Computed values

- La/Na-substituted SrHfO<sub>3</sub> in the perovskite structure (1 Sr-site La and 1 Sr-site Na per 8 f.u.), lowest-energy config. found, stress = 0, SG Pm, pseudocubic a ≤ b ≤ c, single domain, 0 K, const. strain: GGA-PBEsol (remark: the same calculation in r2SCAN+rVV10 missed its lab check) orientationally averaged static dielectric constant 30.0, static relative permittivity along the a axis 29.8, static relative permittivity along the b axis 30.2, static dielectric constant along c 29.9
- Y/Mo co-doped tetragonal ZrO<sub>2</sub> (P42/nmc) with 6.25% Y and 3.12% Mo on the cation sites, fully relaxed, single Zr<sub>29</sub>Y<sub>2</sub>MoO<sub>64</sub> SQS: r2SCAN+rVV10 (remark: this method missed its lab check) average clamped static dielectric constant 38.1, smallest principal component of the clamped static dielectric tensor 21.9, middle eigenvalue of the static dielectric tensor at fixed strain 43.8, greatest principal value of the static relative permittivity tensor at zero strain change 48.7
- Hf<sub>0.5</sub>Zr<sub>0.5</sub>O<sub>2</sub> with the monoclinic P21/c structure, Tm acceptors on 12.5% of the cation sublattice, O-site vacancies (3.12%) providing charge compensation, fully relaxed, single Hf<sub>14</sub>Zr<sub>14</sub>Tm<sub>4</sub>O<sub>62</sub> SQS: HSE06 average clamped static dielectric constant 17.7, smallest principal component of the clamped static dielectric tensor 15.5, middle eigenvalue of the static dielectric tensor at fixed strain 18.0, greatest principal value of the static relative permittivity tensor at zero strain change 19.6
- tetragonal P42/nmc HfO<sub>2</sub> in which N replaces 1.56% and H replaces 1.56% of the anions, Hf<sub>32</sub>O<sub>62</sub>NH supercell, cell shape and volume relaxed to zero stress: r2SCAN+rVV10 (remark: this method missed its lab check; functionals disagree widely) average clamped static dielectric constant 78.1, smallest principal component of the clamped static dielectric tensor 17.4, middle eigenvalue of the static dielectric tensor at fixed strain 105.3, greatest principal value of the static relative permittivity tensor at zero strain change 111.6
- Y/Mo co-doped tetragonal HfO<sub>2</sub> (P42/nmc) with 12.5% Y and 6.25% Mo on the cation sites, fully relaxed, single Hf<sub>26</sub>Y<sub>4</sub>Mo<sub>2</sub>O<sub>64</sub> SQS: LDA (remark: the same calculation in r2SCAN+rVV10 missed its lab check; the tetragonal cell is distorted, and is tetragonal only on average) average clamped static dielectric constant 28.7, smallest principal component of the clamped static dielectric tensor 24.4, middle eigenvalue of the static dielectric tensor at fixed strain 29.4, greatest principal value of the static relative permittivity tensor at zero strain change 32.5
- (001)-stacked superlattice of perovskite-structured SrTiO<sub>3</sub> and CaTiO<sub>3</sub>, 1 and 3 cation planes in turn, stress-free, space group Pmc21, pseudocubic axes a ≤ b, single domain at 0 K and fixed strain: GGA-PBEsol (remark: the same calculation in r2SCAN+rVV10 missed its lab check; a very soft mode makes the permittivity uncertain normal to the layers; functionals disagree over twofold along one direction; omits the quantum motion that keeps real SrTiO3 non-polar) orientationally averaged static dielectric constant 313, cross-plane static dielectric constant κ 510, static relative permittivity along the a axis 213, static relative permittivity along the b axis 213, static dielectric constant along c 510
- tetragonal P42/nmc ZrO<sub>2</sub> with Sn substituting 6.25% of the cations, polar-phase (001) in-plane lattice, ε<sub>∥</sub> = -2%, this phase in its lowest-energy epitaxial orientation, single quasirandom Zr<sub>30</sub>Sn<sub>2</sub>O<sub>64</sub> supercell: GGA-PBEsol (remark: the same calculation in r2SCAN+rVV10 missed its lab check) average clamped static dielectric constant 58.2, static ε<sub>zz</sub> at fixed strain (z along both the film normal and the fourfold axis) 24.9, smallest principal component of the clamped static dielectric tensor 24.2, middle eigenvalue of the static dielectric tensor at fixed strain 66.9, greatest principal value of the static relative permittivity tensor at zero strain change 83.5
- Sr<sub>4</sub>Ti<sub>3</sub>O<sub>10</sub> in the Ruddlesden-Popper structure with potassium on strontium sites and tantalum on titanium sites (2 K and 2 Ta in 2 formula units), most stable ordering found, relaxed to zero stress, space group C2, a ≤ b in the undistorted Ruddlesden-Popper cell, single domain at 0 K, clamped lattice: r2SCAN+rVV10 with PBEsol's Born charges and ε∞ (remark: this method missed its lab check; the Ruddlesden-Popper cell can't hold tilts that may lower it; the cell is polar, so this may be a frozen ferroelectric's response) orientationally averaged static dielectric constant 83.1, static relative permittivity along the a axis 115, static relative permittivity along the b axis 115, static dielectric constant along c 19.8
- polar orthorhombic (Pca21) Hf<sub>0.75</sub>Zr<sub>0.25</sub>O<sub>2</sub> with Si on 6.25% of the cation sites, fully relaxed, single Hf<sub>23</sub>Zr<sub>7</sub>Si<sub>2</sub>O<sub>64</sub> SQS: LDA average clamped static dielectric constant 24.7, clamped static relative permittivity along a (long axis) 19.4, ε<sub>b</sub> at fixed strain (static) 27.8, ε<sub>c</sub> at fixed strain (static, polar axis) 26.9
- tetragonal (P42/nmc) HfO<sub>2</sub> co-doped with Al on 3.12% and Sc on 3.12% of the cation sites, with compensating vacancies on 1.56% of the O sites, fully relaxed, single Hf<sub>30</sub>AlScO<sub>63</sub> SQS: r²SCAN (remark: the same calculation in r2SCAN+rVV10 missed its lab check; the tetragonal cell is distorted, and is tetragonal only on average) average clamped static dielectric constant 29.7, smallest principal component of the clamped static dielectric tensor 19.7, middle eigenvalue of the static dielectric tensor at fixed strain 30.7, greatest principal value of the static relative permittivity tensor at zero strain change 38.6